Sc3AlO (space group Cmcm) by DFT-r2SCAN → shortest Sc–O bond length 2.23 Å, shortest Sc–Al bond length 2.92 Å
Dy2Fe2Si2C (space group C2/m) by DFT-r2SCAN → resistivity × MFP, worst axis 70.6 ×10⁻¹⁶ Ω m²
MgAu4In (space group Cmmm, No. 65) by DFT-r2SCAN → nearest-neighbour spacing d(Au–Au) 2.85 Å, shortest Au–In bond length 2.88 Å, shortest Mg–Au bond length 2.88 Å
Ca2YAu6 (space group C2/m) by DFT-r2SCAN → imaginary part of the dielectric constant due to interband transitions at 3 eV 8.5, imaginary part of the dielectric constant due to interband transitions at 5 eV 6.2